Crystal  experimental value  Theory  Result
CaTiSiO5(100)/hexagonal CdSe(10-10) interface  -  r2SCAN+rVV10 with HSE06 band edges  band offset VBM(CaTiSiO5) − VBM(CdSe) -2.53 eV; band offset CBM(CaTiSiO5) − CBM(CdSe) 0.745 eV
CaIr2P2(10-10)/BeSiN2(010) interface  -  r2SCAN+rVV10 with HSE06 band edges  band offset VBM(CaIr2P2) − VBM(BeSiN2) 2.07 eV; band offset CBM(CaIr2P2) − CBM(BeSiN2) -3.76 eV
Mg2Si(111)/Ge(110) interface, coincidence cell 2  -  r2SCAN+rVV10 with HSE06 band edges  band offset VBM(Mg2Si) − VBM(Ge) -0.740 eV; band offset CBM(Mg2Si) − CBM(Ge) -0.874 eV
BaS(100)/BaSnO3(100) interface  -  r2SCAN+rVV10 with HSE06 band edges  band offset VBM(BaS) − VBM(BaSnO3) 1.11 eV; band offset CBM(BaS) − CBM(BaSnO3) 1.59 eV
CaBr2(010)/K3AuO(110) interface  -  r2SCAN+rVV10 with HSE06 band edges  band offset VBM(CaBr2) − VBM(K3AuO) -4.76 eV; band offset CBM(CaBr2) − CBM(K3AuO) -0.282 eV
Si(111)/CaF2(111) interface  the interface of Si with CaF2: conduction band offset 2.3 eV (CaF2's edge is the higher, film, (111) face, XPS)  r2SCAN+rVV10 with HSE06 band edges  band offset VBM(Si) − VBM(CaF2) 4.25 eV; band offset CBM(Si) − CBM(CaF2) -4.12 eV
Pb3O4(110)/Ba2NF(0001) interface  -  r2SCAN+rVV10 with HSE06 band edges  band offset VBM(Pb3O4) − VBM(Ba2NF) -1.11 eV; band offset CBM(Pb3O4) − CBM(Ba2NF) -1.21 eV
RbAgO(110)/Ta3N5(001) interface  -  r2SCAN+rVV10 with HSE06 band edges  band offset VBM(RbAgO) − VBM(Ta3N5) -1.91 eV; band offset CBM(RbAgO) − CBM(Ta3N5) -1.27 eV